When a parallel bilayer of H-WTe2 on PtS2 midway between AbC AbA and AbC BcB stacking (sites lettered from the bottom, anions in capitals, strained to a common lattice) is calculated with optB86b-vdW (remark: not checked against measurements; sensitive to the choice of valence shells), the energy relative to AbC AbA stacking is 13.46 meV per unit cell and the interlayer spacing between the facing atomic planes is 3.276 Å.